Calculated properties

Calculations on Ba1 Hf1 Ir6 Si4 (space group P6/mmm, no. 191) with PET-OMAD-S (machine-learned potential) yield a cell volume per atom of 16 A^3/atom.
Calculations on Cs1 F9 K2 V2 (space group P6₃/mmc, no. 194) with r2SCAN yield a largest single-site spin moment (m_max) of 1.870 μ_B.
Calculations on ordered Cd₀.₅Zn₀.₅O (space group P4̄m2, no. 115) (under uniaxial strain of +1.5% in the [100] direction) with PET-MAD-S 1.6 (machine-learned potential) yield a lowest zone-center optical phonon frequency (negative if imaginary) of 104.1 cm⁻¹.
Calculations on Ba1 Mn1 Sb2 (space group I4/mmm, no. 139) (under 0.5 GPa pressure) with LDA yield a net spin moment of 0.0 μ_B/atom.